Calculated properties

[DFT-r2SCAN] RuIn2 [P4/mmm]: a-axis lattice constant = 4.554 Å, c-axis lattice parameter = 3.045 Å